Simulation summary

When N on O's site in amorphous InGaZnO4 (at an O site originally bonded to Ga at 1.86 Å, Zn at 1.97 Å, In at 2.21 Å) is calculated with DD-PBE0 (remark: a learned potential made the glass; not checked against measurements, and a related check on crystals missed; a single hole may be bound too weakly; one site in one model), the effective correlation energy U_eff is -0.46 eV.
We ran TASK on a C vacancy near the interface of SiO2 on 4H-SiC(11-20) (0.8 Å into the 4H-SiC from interface 2, at a site bonded to 1 O + 3 Si) (remark: one site in one model; not converged with the cell's size; a charge may be bound only by the small cell; an unsure charge correction; the same calculation in HSE06 missed its lab check) and found that its U_eff = E(q+1) + E(q−1) − 2E(q) at q = -3 is 2.82 eV.